Simulation summary

Q: What does DFT (r2SCAN) give for tetragonal LaTaNbRu2 (No. 119)?
A: The states at the Fermi level is 0.73 per eV per atom.

Task: estimate the DFT (r2SCAN) result for hexagonal MgZnIn (No. 194).
Answer: states at the Fermi level 0.33 per eV per atom

Task: estimate the r²SCAN+rVV10 result for monoclinic TaNi2TeSe2 (No. 11).
Answer: states at the Fermi level 0.43 per eV per atom

Q: What does DFT (r2SCAN) give for tetragonal Sr2Cu3AuAl4 (No. 115)?
A: The states at the Fermi level is 0.45 per eV per atom.

Task: estimate the DFT (r2SCAN) result for Ti2Cr2AlC3 MAX phase.
Answer: states at the Fermi level 0.20 per eV per atom

Q: What does DFT (r2SCAN) give for monoclinic Ba3AgGa (No. 12)?
A: The states at the Fermi level is 0.79 per eV per atom.

Task: estimate the DFT (r2SCAN) result for orthorhombic Ba3NiSn4 (No. 59).
Answer: states at the Fermi level 0.68 per eV per atom

Q: What does DFT (r2SCAN) give for tetragonal Cu6Ag (No. 139)?
A: The states at the Fermi level is 0.28 per eV per atom.

Q: What does DFT (r2SCAN) give for orthorhombic YMoRu (No. 74)?
A: The states at the Fermi level is 0.87 per eV per atom.

Q: What does DFT (r2SCAN) give for hexagonal Hf5FeSn3 (No. 193)?
A: The states at the Fermi level is 0.57 per eV per atom.

Task: estimate the DFT (r2SCAN) result for rhombohedral Mo6SbS8 (No. 148).
Answer: states at the Fermi level 0.46 per eV per atom

Q: What does DFT (r2SCAN) give for monoclinic Zr2FeGe2 (No. 12)?
A: The states at the Fermi level is 0.41 per eV per atom.

Q: What does DFT (r2SCAN) give for tetragonal WNiRhPt (No. 119)?
A: The states at the Fermi level is 0.55 per eV per atom.

Task: estimate the DFT (r2SCAN) result for cubic Sm3AlC (No. 221).
Answer: states at the Fermi level 0.26 per eV per atom

Q: What does DFT (r2SCAN) give for tetragonal ScHf2Ru3 (No. 123)?
A: The states at the Fermi level is 0.30 per eV per atom.

Q: What does DFT (r2SCAN) give for tetragonal Ca3Pd2Au (No. 123)?
A: The states at the Fermi level is 0.34 per eV per atom.

Task: estimate the DFT (r2SCAN) result for orthorhombic SrLaPd2 (No. 38).
Answer: states at the Fermi level 0.61 per eV per atom

Q: What does r²SCAN+rVV10 give for trigonal ordered W0.75Mo0.25Te0.5Se0.5S (No. 156)?
A: The states at the Fermi level is 0.061 per eV per atom.

Task: estimate the r²SCAN+rVV10 result for tetragonal AgInBi2 (No. 123).
Answer: states at the Fermi level 0.38 per eV per atom

Task: estimate the DFT (r2SCAN) result for Ca3Ag2Ga9 (Immm).
Answer: states at the Fermi level 0.17 per eV per atom

Q: What does DFT (r2SCAN) give for Ba2Pd2Ag15 (R-3m)?
A: The states at the Fermi level is 0.31 per eV per atom.

Task: estimate the DFT (r2SCAN) result for orthorhombic Sc2RhPtGa4 (No. 38).
Answer: states at the Fermi level 0.50 per eV per atom

Task: estimate the DFT (r2SCAN) result for tetragonal Mg4ZrPt5 (No. 123).
Answer: states at the Fermi level 0.35 per eV per atom

Task: estimate the DFT (r2SCAN) result for monoclinic La4Pt3Au5 (No. 6).
Answer: states at the Fermi level 0.44 per eV per atom